crystal & case & method & remark & result \\
\hline
InGaZnO$_{4}$ (amorphous, surface OH: 6.9 nm⁻²) & band of the twist of CH2 bonded to C and N (mixed with the wag of CH2 bonded to C and N; the higher in wavenumber of 2 such; one mode per cell) at the reacting site before the step O-SiH2(NEt2)* + H2O → O-SiH2(OH)* + HNEt2 (earlier: SiH2(NEt2)2 binds at O-H and loses NEt2 as HNEt2), 1.2 nm² surface cell & PBEsol & not checked against measurements; one small patch, and a learned potential made the glass & infrared intensity I$_{⊥}$ (per cell, field perpendicular to the surface plane) 0.0 km/mol \\
CH$_{2}$CHCHCH* + O* → CH$_{2}$CHCCH* + OH* on Rh(100) & - & r2SCAN+rVV10//rev-vdW-DF2 & the same calculation in rev-vdW-DF2 missed its lab check & transition-state energy relative to the separately adsorbed reactants 1.37 eV \\
clean InAs(110) & band of the antisymmetric Si-C stretch of CH3 bonded to Si (mixed with the rock of CH3 bonded to Si; one mode per cell) at the reacting site after the step SiMe3(NMe2) → SiMe3* + NMe2*, 1.6 nm² surface cell & PBEsol & not checked against measurements; the product may have lower forms; rough, from few k-points & I$_{IR}$ per cell (in-plane, x + y) 17 km/mol \\
bare Ru(0001) surface & ordered monolayer of the phosphonic acid C10H6F17O3P (R-PO(OH)2 → RPO3H* + ½ H2, R = 1H,1H,2H,2H-perfluorodecyl), packing density 2.65 molecules/nm², 1 per supercell & rev-vdW-DF2 & this kind of calculation missed its lab check; such changes were mostly too negative & overlayer-induced change in work function ΔW -1.40 eV \\